Task: estimate the r2SCAN result for rhombohedral Al4C4Mg3S (R-3m).
Answer: K0 131 GPa

Task: estimate the r2SCAN result for Sm3AgSiSe3S4 (P63).
Answer: K0 68 GPa

Q: What does r²SCAN+rVV10 give for rhombohedral In5O8Sc (R-3m)?
A: The K0 is 148 GPa.

Task: estimate the r2SCAN result for Mg2SnO4 (Pbam).
Answer: K0 149 GPa